Simulation summary

Formula  Symmetry  Method  Remark  E<sub>form</sub> [eV per atom]
Co3Ga2Ge2  Immm  LDA  doubtful: it includes the strain energy of another functional's geometry  -0.31
SrTiPd2Al  I-4m2  r2SCAN  -  -0.57
TlMgAlI<sub>2</sub>Br<sub>4</sub>  C2, monoclinic  LDA  -  -1.56
Mg<sub>2</sub>Zr<sub>2</sub>Ag  I4/mmm, tetragonal  PBEsol  -  -0.11
Sc<sub>6</sub>BiSb<sub>3</sub>Te<sub>2</sub>  C2, monoclinic  PET-OMat-S (machine-learned potential)  -  -0.97
Ba<sub>3</sub>Sr<sub>3</sub>B<sub>2</sub>P<sub>2</sub>O<sub>6</sub>  P-6m2, hexagonal  MACE-MPA-0 (machine-learned potential)  -  -2.37
Ca<sub>2</sub>SnSe<sub>2</sub>S<sub>2</sub>  Pbam, orthorhombic  r²SCAN+D3(BJ)-ATM  -  -1.62
NaAcPb₂Se₂S₂  Imm2  PBEsol  -  -1.16
MgGaAlO4  Imma  MACE-MPA-0 (machine-learned potential)  -  -2.70
Ba<sub>2</sub>SnF<sub>6</sub>  Immm, orthorhombic  WC  -  -3.44
BaMgAg<sub>2</sub>Te<sub>2</sub>F<sub>2</sub>  P4mm, tetragonal  r²SCAN-L  -  -1.68
La3Sn  Pm-3m  PET-MAD-S 1.6 (machine-learned potential)  -  -0.52